HfO2/SiO2 gate stack on Si(001), Si atom (bonded to 1 O at 1.68 Å and 3 Si at 2.39 to 2.49 Å; 1.3 Å from the defect's centre; 0.3 Å into the Si from the Si/SiO2 interface at the channel's upper face) at an O vacancy (charge 0; 0.1 Å into the amorphous SiO2 from the Si/SiO2 interface at the channel's upper face) in a stack by DFT-HSE06 (remark: one small model of the interface) => IAO-derived net atomic charge q(Si) in the ground state 0.56 e
SiO2 on Si(001) (model 4), Si atom (bonded to 1 F at 1.57 Å and 3 O at 1.62 to 1.64 Å; bonded to the added F; 3.8 Å into the amorphous SiO2 from the interface) at a Si dangling bond (backed by three O) with added F (charge 0; 4.0 Å into the amorphous SiO2 from the interface) in a stack by DFT-HSE06 (remark: one small model of the interface) => IAO-derived net atomic charge q(Si) in the ground state 1.90 e
Hf0.5Zr0.5O2/SiO2 on Si(001), Si atom (bonded to 3 Si at 2.35 to 2.42 Å; 0.0 Å from the defect's centre; 0.6 Å into the Si from the Si/SiO2 interface at the channel's upper face) at a Si dangling bond (backed by three Si) (charge 0; spin moment 1 μB; 0.6 Å into the Si from the Si/SiO2 interface at the channel's upper face) in a stack by DFT-HSE06 (remark: one small model of the interface) => IAO-derived net atomic charge q(Si) in the ground state -0.04 e
SiO2 on Si3N4, Si atom (bonded to 4 N at 1.79 to 1.88 Å and 1 Si at 2.40 Å; bonded to the added Si; 6.2 Å into the amorphous Si3N4 from the other interface) at interstitial Si (charge 0; 6.6 Å into the amorphous Si3N4 from the interface) in a stack by DFT-HSE06 (remark: one small model of the interface; includes a wider rearrangement of the stack; a bond of the stack has broken) => IAO-derived net atomic charge q(Si) in the ground state 1.21 e
HfO2 film on the Si(001) substrate, Si atom (bonded to 1 O at 1.66 Å, 1 N at 1.73 Å and 2 Si at 2.33 to 2.37 Å; bonded to the added N; 0.6 Å into the Si from the interface) at a Si dangling bond (backed by two Si and one O) with added NH2 (charge 0; 0.4 Å into the amorphous HfO2 from the interface) in a stack by DFT-HSE06 (remark: one small model of the interface) => IAO-derived net atomic charge q(Si) in the ground state 0.98 e
nitrided 4H-SiC/SiO2 stack with (0001) and (000-1) interfaces, Si atom (bonded to 3 C at 1.97 to 2.01 Å; 3.0 Å from the defect's centre; 0.5 Å into the 4H-SiC from the interface at the Si face (0001) of 4H-SiC) at an O vacancy with added H (charge -1; 1.6 Å into the amorphous SiO2 from the interface at the Si face (0001) of 4H-SiC) in a stack by DFT-HSE06 (remark: one small model of the interface; a lower structure may be missing) => IAO-derived net atomic charge q(Si) in the ground state 0.26 e